Li2Br3O2(ClO2) (P-1) was studied in derived from perturbation theory for the dielectric response (r2SCAN), where its in-plane birefringence Δn equals 0.134. Within derived from perturbation theory for the dielectric response (r2SCAN), ZnGaTeCl3 (C2/m) is found to have an in-plane birefringence Δn of 0.195. Within derived from perturbation theory for the dielectric response (r2SCAN), In2Te2BrCl (Pm) is found to have an in-plane birefringence Δn of 0.262. Within derived from perturbation theory for the dielectric response (r2SCAN), GaOBr (Pmmn) is found to have an in-plane birefringence Δn of 0.249.